4H-SiC with SiO2 films on its polar faces (model 4), regular C-C bond with added 2 H (charge +2; 0.1 Å into the 4H-SiC from the interface at the Si face (0001) of 4H-SiC; nearest its centre are C at 1.2 Å, H at 1.8 Å and Si at 1.8 Å) in a stack | PBEsol on HSE06 geometries (remark: atoms' shifts narrowly missed their lab check; one small model of the interface; a bond of the stack has broken; the named bond stays whole, and another breaks) | initial-state shift in the 1s binding energy of one carbon atom caused by the defect centered 1.2 Å away: 1.07 eV | initial-state shift in the 2p binding energy of one silicon atom caused by the defect centered 1.8 Å away: 0.99 eV | initial-state shift in the 1s binding energy of one carbon atom caused by the defect centered 1.9 Å away: 0.89 eV | initial-state shift in the 2p binding energy of one silicon atom caused by the defect centered 2.0 Å away: 1.57 eV | initial-state shift in the 1s binding energy of one oxygen atom caused by the defect centered 2.1 Å away: 1.26 eV | initial-state shift in the 1s binding energy of one oxygen atom caused by the defect centered 2.2 Å away: 3.35 eV